At the DFT-r2SCAN level, an O atom (bonded to 2 In and 1 Ga; 3.29 Å from the defect) at an O vacancy holding one H (charge +1; as H on metal; the missing O was bonded to 2 In and 1 Zn; nearest metals In at 2.0 Å, In at 2.2 Å, Zn at 2.6 Å, Ga at 3.4 Å and Ga at 3.6 Å) in InGaZnO4 with an amorphous structure (remark: such values missed their lab check; a learned potential made the glass; includes a lasting rearrangement of the glass) shows a nuclear quadrupole coupling constant C_Q of ¹⁷O of 3.67 MHz and an asymmetry parameter η of the electric field gradient tensor of 0.53. At the HSE06 on r2SCAN geometries level, an O atom (bonded to 2 In and 1 Ga at 1.80 to 2.19 Å) in In-Ga-Zn oxide (amorphous, 2:1:1 metal atomic ratio) (quenched structure 7, no defects) (remark: such values missed their lab check; a learned potential made the glass) shows a nuclear quadrupole coupling constant C_Q of ¹⁷O of 5.78 MHz. According to HSE06 on r2SCAN geometries, an O atom (bonded to 1 In and 3 Zn at 1.91 to 2.13 Å) in amorphous In-Ga-Zn oxide (In:Ga:Zn = 1:1:2) (defect-free, quenched sample 5) (remark: such values missed their lab check; a learned potential made the glass) has a nuclear quadrupole coupling constant C_Q of ¹⁷O of -2.27 MHz. At the LAK on r2SCAN geometries level, an O atom (bonded to 1 In and 3 Zn; 2.80 Å from the defect) at an O vacancy (charge +2; the missing O was bonded to 1 In, 1 Ga and 2 Zn; nearest metals Ga at 1.9 Å, In at 2.4 Å, Zn at 2.4 Å, Zn at 2.9 Å and Zn at 3.0 Å) in In-Ga-Zn oxide (amorphous, 3:1:2 metal atomic ratio) (remark: such values missed their lab check; a learned potential made the glass; includes a lasting rearrangement of the glass) shows a nuclear quadrupole coupling constant C_Q of ¹⁷O of -2.51 MHz. At the DFT-r2SCAN level, an O atom (of a hydroxyl; neighbours Zn at 2.02 Å (which has 5 O), Zn at 2.03 Å (4 O), In at 2.45 Å (6 O); H at 0.973 Å; 0.97 Å from the defect) at interstitial H (charge +1; as a hydroxyl; nearest metals Zn at 2.4 Å, In at 2.5 Å, Zn at 2.5 Å, In at 2.6 Å and In at 2.6 Å) in In-Ga-Zn oxide (amorphous, 4:2:3 metal atomic ratio) (remark: such values missed their lab check; a learned potential made the glass) shows a nuclear quadrupole coupling constant C_Q of ¹⁷O of -6.28 MHz and an asymmetry parameter η of the electric field gradient tensor of 0.44. According to LAK on r2SCAN geometries, an O atom (bonded to 2 Ga and 2 Zn at 1.90 to 2.03 Å) in In-Ga-Zn oxide (amorphous, 1:3:2 metal atomic ratio) (quenched structure 7, no defects) (remark: such values missed their lab check; a learned potential made the glass) has a nuclear quadrupole coupling constant C_Q of ¹⁷O of -1.98 MHz. At the LAK on r2SCAN geometries level, an O atom (bonded to 2 In and 2 Zn; 3.90 Å from the defect) (the higher in coupling of 2 such) at an O vacancy holding one H (charge -1; as H on metal; the missing O was bonded to 1 In and 3 Zn; nearest metals In at 1.4 Å, Zn at 1.8 Å, Zn at 2.1 Å, Zn at 2.7 Å and Zn at 3.3 Å) in amorphous indium zinc oxide with an atomic In:Zn ratio of 1:3 (remark: such values missed their lab check; a learned potential made the glass; it may ionize in a larger cell; metals trap two of the electrons, and in HSE06 such forms are almost never as stable as charge +1) shows a nuclear quadrupole coupling constant C_Q of ¹⁷O of 1.88 MHz. According to LAK on r2SCAN geometries, an O atom (bonded to 2 In and 1 Ga at 1.88 to 2.12 Å) in amorphous In-Ga-Zn oxide (In:Ga:Zn = 2:1:2) (defect-free, quenched sample 2) (remark: such values missed their lab check; a learned potential made the glass) has a nuclear quadrupole coupling constant C_Q of ¹⁷O of 4.86 MHz.